TiNiAl5 (space group R3m) by GGA-PBEsol -> near-Fermi-level density of states (DOS, window half-width ≈ 0.4 eV) 0.538 states/eV per atom